First-principles data

PET-OMAD-S (machine-learned potential) run on Ga5PAsSb3 (space group R3m), +0.8% biaxial strain in the (10-10) plane (remark: without LO-TO splitting) finished: highest phonon wavenumber at q = 0 (without LO–TO splitting) = 334 cm⁻¹
PET-OMat-S (machine-learned potential) run on Pt3W2Nb (space group P4/mmm, tetragonal) (remark: without LO-TO splitting) finished: highest phonon wavenumber at q = 0 (without LO–TO splitting) = 212 cm⁻¹
PBEsol run on CoIrV (space group P63/mmc, hexagonal), ε_biax = +1.5% in the (0001) plane (remark: without LO-TO splitting) finished: highest phonon wavenumber at q = 0 (without LO–TO splitting) = 284 cm⁻¹
r2SCAN run on Ra2AuInO4 (space group P4/mmm), +1.5% biaxial strain in the (110) plane (remark: without LO-TO splitting) finished: highest phonon wavenumber at q = 0 (without LO–TO splitting) = 601 cm⁻¹